{"formula": "ZrSi2", "sg": "C2/c, monoclinic", "case": "In incorporated on the Si sublattice (InSi) (next to 4 Si and 4 Zr), 1/20 substitution", "xc": "DFT (r2SCAN)", "ΔE_sub [eV]": 0.59}
{"formula": "SrMg9Y2", "sg": "C2/m", "case": "Ca substituting for Mg (site 2 of 3), 1 in 27", "xc": "optPBE-vdW", "remark": "doubtful: it includes the strain energy of another functional's geometry", "ΔE_sub [eV]": 0.44}